DFT results

Crystal; Symmetry; Case; Theory; Remark; Result
CdSnGeO2Br2; Cm; -; HSE; doubtful: it includes the strain energy of another functional's geometry; mixing energy relative to CdSn2O2Br2 and CdGe2O2Br2 in the C2/m structure 1.414 meV per atom
trigonal Ti2SiO6; #162; -; revTPSS; -; volume 9.3 Å^3/atom
rhombohedral ZrV2C2; #166; -; r2SCAN+rVV10+SOC; -; volume 11.7 Å^3/atom
monoclinic Ca2MoO5; #5; -; GGA-PBEsol; without LO-TO splitting; highest Γ-point phonon frequency 800 cm^-1
monoclinic MgHfSiO5; #15; -; SevenNet-0+D3(BJ) (machine-learned potential); -; volume 12.8 Å^3/atom
monoclinic Ti2MoZr6N3; #12; -; PET-MAD-S 1.6 (machine-learned potential); -; volume 16.9 Å^3/atom
triclinic Cs3RbAs4H4; #1; at 2 gigapascals; GGA-PBEsol; without LO-TO splitting; highest Γ-point phonon frequency 1931 cm^-1
YGa2AlN4; I-4; -; HSE; -; calculated bandgap 3.25 eV